Task: estimate the HSE06-D3(BJ)//r2SCAN+rVV10 with a ωB97M-V cluster correction result for the reaction B-O-H* + Ti(OMe)4 → B-O-Ti(OMe)3* + MeOH (next cycle's ligand exchange; following O-H* + BCl3 → O-BCl2* + HCl and then O-BCl2* + H2O → O-BCl(OH)* + HCl and then O-BCl(OH)* + H2O → O-B(OH)2* + HCl; the grafted B is bonded to one O of the surface) on (101) surface of α-cristobalite SiO₂ with 4.9 Q³ silanols per nm² (1.63 nm² cell) (remark: not checked against measurements).
Answer: E(pre-reaction complex) − E(surface) − E(gas-phase reactant) -1.30 eV, reaction energy from separated reactants to separated products -0.54 eV, ΔE (separated reactants → adsorbed products, before desorption) -1.21 eV and energy change on desorption of the product molecule (adsorbed → gas) 0.68 eV

Q: What does HSE06-D3(BJ)//r2SCAN+rVV10 give for the etch step (*Si)(*SiH)2Si• + IF5(g) → (*Si)(*SiH)2SiF + IF4(g) (the dangling bond taking F from IF5) on (110) surface of silicon with every outermost atom terminated by a single hydrogen atom (1.25 nm² cell) (remark: not checked against measurements)?
A: The E_ads = E(surface + reactant) − E(surface) − E(reactant) is -0.49 eV and the reaction energy from separated reactants to separated products is -1.72 eV.

Q: What does r2SCAN+rVV10 give for the etch step (*Ge)GeH2F + HCl(g) → *GeH + GeH2ClF(g) (HCl breaking the last Ge-Ge back bond) on (111) surface of germanium with every outermost atom terminated by a single hydrogen atom (1.25 nm² cell) (remark: not checked against measurements)?
A: The E_ads = E(surface + reactant) − E(surface) − E(reactant) is -0.32 eV, the reaction energy from separated reactants to separated products is -0.14 eV, the energy of the adsorbed products relative to the separated reactants is -0.35 eV and the energy required to desorb the volatile reaction product is 0.21 eV.